{"formula": "A15 Mo3Al", "sg": "Pm-3n, No. 223", "case": "Hg at the Al position, substituted fraction x = 1/8", "xc": "DFT-PBEsol", "substitution energy [eV]": 2.3}
{"formula": "GaAl2Sb3", "sg": "P3m1, No. 156", "case": "Si at the Sb position (next to 1 Al and 3 Ga), substituted fraction x = 1/12", "xc": "DFT-r2SCAN", "lattice constant a [Å]": 4.321, "lattice constant c [Å]": 10.65, "mean distance from the doped site to its 4 nearest neighbours [Å]": 2.452, "change in volume per atom [%]": -2.173}
{"formula": "Ga4C", "sg": "R-3m, No. 166", "case": "neutral Ga vacancy (4-fold site), simulation box of 30 atoms", "xc": "DFT-PBE", "remark": "doubtful: a label or description may not fit the structure that was computed", "mean outward shift of the defect site's first shell of neighbours [Å]": 0.350}
{"formula": "AuAl(0 1 0) surface", "sg": "P21/m, No. 11", "case": "3.5 Å slab", "xc": "DFT-PBE", "surface energy [J/m2]": 0.9}
{"formula": "MgZn3O4", "sg": "Pm-3m, No. 221", "xc": "SevenNet-0 (machine-learned potential)", "energy of mixing from MgO and ZnO in the Fm-3m structure [meV/atom]": -10.16}
{"formula": "carborundum (SiC)", "sg": "Imm2, No. 44", "xc": "DFT-PBE", "remark": "doubtful: the gap is so narrow that the bands may be inverted", "mean electron mass [m_e]": 0.32, "observed": "SiC (phase not stated): electron mass = 0.6 m_e"}
{"formula": "In3Al2AsSb4", "sg": "Imm2", "xc": "PBE0@PBE", "calculated band gap [eV]": 1.3}
{"formula": "MgCdTe2", "sg": "P3m1", "case": "neutral Mg interstitial, 36-atom cell, from the pure elements", "xc": "MACE-MPA-0 (machine-learned potential)", "defect formation energy [eV]": 0.7}
{"formula": "WMnAs", "sg": "P4/nmm", "case": "(100) surface, 9.4 Å film", "xc": "DFT-PBE", "remark": "doubtful", "density of states within about 0.2 eV of the Fermi level [states/eV per atom]": 1.006}
{"formula": "Ti2RuAl(1 1 0) surface", "sg": "P4/mmm, No. 123", "case": "6.6 Å slab", "xc": "DFT-PBEsol", "calculated band gap [eV]": 0.0}
{"formula": "Ni3RuGeSi", "sg": "Pmn21, No. 31", "xc": "DFT-PBEsol", "mean distance from Ru to its 13 nearest neighbours [Å]": 2.622}
{"formula": "Ta2Se3S2", "sg": "C2/m, No. 12", "xc": "PBE+D3(BJ)", "energy of formation [eV/atom]": -0.7}
{"formula": "IrRh2Al3(0 0 1) surface", "sg": "C2/m, No. 12", "case": "12.6 Å slab", "xc": "DFT-PBEsol", "mean distance to the nearest neighbour [Å]": 2.531, "distance between the film's outermost nuclei [Å]": 10.75, "shortest distance between two atoms [Å]": 2.475}
{"formula": "Ni3Ga4", "sg": "C2/m", "case": "(001) surface, 9.1 Å film", "xc": "DFT-PBEsol", "surface energy [J/m2]": 1.3}
{"formula": "LiFeSSe(11-20) surface", "sg": "P3m1, No. 156", "case": "3.5 Å slab", "xc": "DFT-PBEsol", "remark": "doubtful", "density of states within about 0.2 eV of the Fermi level [states/eV per atom]": 1.263}
{"formula": "RuNi", "sg": "R-3m, No. 166", "case": "neutral Ni-on-Ru antisite, simulation box of 32 atoms", "xc": "LDA (VWN)", "density of states within about 0.4 eV of the Fermi level [states/eV per atom]": 1.484}